When La6Sb4O12Te3 in Fd-3m is calculated with HSE06 hybrid DFT, the calculated band gap Eg is 1.12 eV.
We ran HSE06 hybrid DFT on MnCa2O3Cl in #129 and found that its calculated band gap Eg is 2.89 eV.
We ran HSE06 hybrid DFT on La2Al4O9 in Pbam and found that its calculated band gap Eg is 5.30 eV.
We ran HSE06 hybrid DFT on CaSr2BaCl8 in #47 and found that its calculated band gap Eg is 6.59 eV.